Calculated properties

reaction Ni(dmap)2(g) + 2/3 Si3H8(g) → NiSi2(s) + Hdmap(g) + CH3N(CH3)CH2C(CH3)O(g) + 8/3 H2(g), Hdmap: 1-dimethylamino-2-propanol, dmap: 1-dimethylamino-2-propoxide
functional: RPBE//rev-vdW-DF2
remark: this method missed its lab check, putting depositions too far uphill
electronic reaction energy: -1.66 eV
reaction free energy with each gas at 1 bar (200 °C): -3.89 eV
reaction free energy with each gas at 1 bar (300 °C): -4.32 eV
reaction free energy with each gas at 1 bar (400 °C): -4.74 eV